[r2SCAN+rVV10 on rescaled rev-vdW-DF2 geometries] S substituted for one Si atom 5.4 Å below the Si-terminated C49-TiSi2(021) surface, a < c < b axis convention (remark: the same calculation in rev-vdW-DF2 missed its lab check on pure metals; the real surface would probably be partly covered by its own adatoms): substitution energy (S taken from gaseous H2S minus H2, Si returned to solid Si) = 0.38 eV